polar orthorhombic zirconium oxide, point defect Co_{i} by r²SCAN → Bader charge of the Co atom in charge state -3 -0.32 e
CoCl2(10-14) with an extra CoCl2 formula unit, added Co atom (originally bonded to 4 Cl) carrying 2 PEt3, cell area 1.49 nm² by r2SCAN+rVV10 (remark: another spin state is close in energy) → atomic charge of Co from Bader analysis 0.93 e, total net charge on the ligands (Bader) 0.48 e, distance the Co atom is displaced outwards 1.58 Å, shortest Co–surface bond length 2.24 Å, number of bonds still linking the Co atom to the surface 2